Calculated properties

CaF2-type nickel disilicide (111), 6.3 Å thick film by DFT (PBEsol) -> work function 4.63 eV; vs experimental value: NiSi2 (Fm-3m): work function 5.03 eV
MnFe2Co (space group Imm2), (010) surface, 6.0 Å film by r2SCAN meta-GGA -> work function 4.76 eV
lutetium vanadium sulfide (LuVS$_6$) (space group Pm), 2D sheet, 1L nanosheet by vdW-DF-C09 (remark: doubtful) -> work function 4.79 eV
TaWTe$_3$S, 2D sheet by LDA+SOC (remark: doubtful) -> work function 5.29 eV
zirconium titanium selenide (ZrTiSe$_4$) (space group P2/m), 2D sheet, 1L nanosheet by PBE+D3(BJ) (remark: doubtful) -> work function 5.25 eV
hafnium zirconium nitride (HfZr$_2$N$_3$) (space group P-3m1), (10-10)-oriented surface, 5.5 Å thick film by DFT-LDA -> work function 4.02 eV
phi-AgIn$_2$ (101), 6.5 Å thick film by revPBE -> work function 3.87 eV
Ru (space group Fm-3m), (110) surface, 8.0 Å film by optB86b-vdW -> work function 4.50 eV; vs experimental value: Ru (hcp, P63/mmc): work function 4.71 eV (298 K)
magnesium iron oxide (MgFe$_2$O$_3$) (space group I4/mmm), (001)-oriented surface, 12.9 Å thick film by DFT (PBEsol) -> work function 3.29 eV
SiC3 (space group R3m), (11-20) surface, 8.5 Å film by PBE+rVV10L -> work function 4.97 eV
titanium tantalum carbide (TiTaC) (space group Imma), (110)-oriented surface, 8.7 Å thick film by r2SCAN meta-GGA -> work function 4.06 eV
MoAsI (space group R3m), 2D sheet, N = 3 layers by PBE+D3(BJ) (remark: doubtful) -> work function 5.31 eV